tetragonal magnesium silicide (space group #129), (100)-oriented surface, slab thickness = 10.3 Å
functional: DFT (r2SCAN)
mean NN distance: 2.645 Å
geometric slab thickness excluding atomic radii: 8.642 Å
shortest interatomic contact: 2.567 Å

tetragonal Au2 Co1 Ni1 Sn8 (space group #139)
functional: hybrid DFT (HSE06)
volume per atom: 22.3 Å^3/atom

NiHgF6 (space group R-3), Ga substituting for Hg, 1 in 4
functional: DFT (r2SCAN)
net μ_spin per cell: 1 μ_B
maximum atom-resolved spin moment: 0.402 μ_B

1T-platinum(IV) sulfide (space group #164), S-site Sb (SbS), 8.33% Sb-doped
functional: r2SCAN+rVV10
a-axis length: 3.616 Å
lattice parameter c: 4.821 Å
average bond length at the dopant site (3 nearest neighbors): 2.609 Å
change in cell volume per atom: -2.542 %